DFT results

At the PET-OMAD-S (machine-learned potential) level, ordered CaAl1.5Ga0.5Te4 (C2) (remark: doubtful: it relaxed to a cell whose proportions differ from the given one's by over 8%; without LO-TO splitting) shows a maximum zone-center phonon frequency (no LO-TO splitting) of 338 cm-1.